{"compound": "clean W(110) surface", "system": "surface W atom (bonded to 10 W, and to C and Al of the adsorbate; 0.1 Å above the adsorbate-free surface's top heavy atom) beside the adsorbed product of the step AlMe* → Al* + Me* (earlier: AlMe3 monomer dissociates at its bond to Me, then the fragment gives Me to the face), at a coverage of 0.88/nm²", "method": "r2SCAN ΔSCF on r2SCAN+rVV10 geometries", "remark": "its lab check passed, but had no case like this; the product may have lower forms", "core-level W 4f7/2 binding energy (from the Fermi level, calibrated to one measured line) [eV]": 31.38, "core-level W 4f7/2 binding-energy shift (relative to the substrate's own line) [eV]": -0.01, "initial-state part of the W 4f7/2 shift (relative to the substrate's own line) [eV]": 0.16, "final-state (screening) part of the W 4f7/2 shift (relative to the substrate's own line) [eV]": -0.17}
{"compound": "clean, distorted cubic TaN(100) surface", "system": "W atom (bonded to 4 N, and to N of the surface) of intact adsorbed W(NtBu)2(NMe2)2, at a coverage of 0.65/nm²", "method": "r2SCAN ΔSCF on r2SCAN+rVV10 geometries", "remark": "its lab check passed, but had no case like this; the thin slab distorts; the surface is metastable, as it has a lower form; the slab is probably too thin, so it may be 0.4 eV off; its calibration, in a metal, may not carry over; at best metastable, as a reacted form is lower; a bond of the surface opens; less sure for a transition metal in a compound", "core-level W 4f7/2 binding energy (from the Fermi level, calibrated to one measured line) [eV]": 32.88}